Y–Ge co-doped polar o-phase Hf0.5Zr0.5O2 (Pca2_1) with Y on 6.25% and Ge on 3.12% of cation sites, compensated by vacancies on 1.56% of O sites, fully relaxed, one Zr15Hf14Y2GeO63 special quasirandom structure (SQS), single-domain, x_1 along the long axis and x_3 along P, with P referenced to fluorite
functional: PBEsol
remark: not checked against measurements
piezoelectric constant d31: -3.4 pm/V
piezoelectric constant d32: -2.0 pm/V
piezoelectric constant d15: -2.5 pm/V
piezoelectric constant d24: 10.4 pm/V

wurtzite GaN co-doped with Ca (33.3% of cation sites) and Nb (16.7% of cation sites), σ = 0, monodomain, single SQS configuration, Ga24Ca16Nb8N48
functional: HSE06
remark: the same calculation in r2SCAN+rVV10 missed its lab check; uncertain, as one strain is very soft
piezoelectric constant d31: -2.8 pm/V
piezoelectric constant d15: -3.8 pm/V

polar orthorhombic (Pca21) Hf0.5Zr0.5O2 with Dy on 18.8% of the cation sites and compensating vacancies on 4.69% of the O sites, fully relaxed, one Hf13Zr13Dy6O61 special quasirandom structure (SQS), single-domain, x_1 along the long axis and x_3 along P, with P referenced to fluorite
functional: PBEsol
remark: not checked against measurements; the polar phase is strongly distorted; a more distorted form of the stress-free polar phase is lower; uncertain, as one strain is very soft
piezoelectric constant d31: 3.5 pm/V
piezoelectric constant d32: -1.7 pm/V
piezoelectric constant d15: 3.5 pm/V
piezoelectric constant d24: 6.3 pm/V

Y–Si co-doped polar o-phase ZrO2 (Pca2_1) with Y on 6.25% and Si on 3.12% of cation sites, compensated by vacancies on 1.56% of O sites, fully relaxed, one Zr29Y2SiO63 special quasirandom structure (SQS), single-domain, x_1 along the long axis and x_3 along P, with P referenced to fluorite
functional: r2SCAN
remark: not checked against measurements
piezoelectric constant d31: -1.0 pm/V
piezoelectric constant d32: -2.6 pm/V
piezoelectric constant d15: 1.6 pm/V
piezoelectric constant d24: 13.1 pm/V

polar orthorhombic (Pca21) Hf0.75Zr0.25O2 with La on 12.5% of the cation sites and compensating vacancies on 3.12% of the O sites, stress-free, one quasi-random Hf21Zr7La4O62 cell, single domain, axis 1 the long one and 3 along the polarization as counted from fluorite
functional: HSE06
remark: not checked against measurements; the polar phase is strongly distorted; uncertain, as one strain is very soft
piezoelectric constant d31: -3.9 pm/V
piezoelectric constant d32: -2.8 pm/V
piezoelectric constant d15: -1.3 pm/V
piezoelectric constant d24: 6.2 pm/V

polar orthorhombic (Pca21) ZrO2 with Yb on 12.5% of the cation sites and compensating vacancies on 3.12% of the O sites, fully relaxed, one Zr28Yb4O62 special quasirandom structure (SQS), single-domain, x_1 along the long axis and x_3 along P, with P referenced to fluorite
functional: LDA
remark: not checked against measurements; the polar phase is strongly distorted; uncertain, as one strain is very soft; the atoms moved further after the cell was relaxed, which leaves some stress
piezoelectric constant d31: 15.9 pm/V
piezoelectric constant d32: -10.5 pm/V
piezoelectric constant d15: 1.4 pm/V
piezoelectric constant d24: 26.5 pm/V

polar orthorhombic (Pca21) HfO2 with In on 18.8% of the cation sites and compensating vacancies on 4.69% of the O sites, fully relaxed, one Hf26In6O61 special quasirandom structure (SQS), single-domain, x_1 along the long axis and x_3 along P, with P referenced to fluorite
functional: PBEsol
remark: not checked against measurements
piezoelectric constant d31: -0.6 pm/V
piezoelectric constant d32: -1.0 pm/V
piezoelectric constant d15: 2.1 pm/V
piezoelectric constant d24: 13.8 pm/V

Gd–Si co-doped polar o-phase HfO2 (Pca2_1) with Gd on 12.5% and Si on 6.25% of cation sites, compensated by vacancies on 3.12% of O sites, fully relaxed, one Hf26Gd4Si2O62 special quasirandom structure (SQS), single-domain, x_1 along the long axis and x_3 along P, with P referenced to fluorite
functional: r2SCAN
remark: not checked against measurements; the polar phase is strongly distorted
piezoelectric constant d31: -6.4 pm/V
piezoelectric constant d32: -2.5 pm/V
piezoelectric constant d15: -0.4 pm/V
piezoelectric constant d24: 14.9 pm/V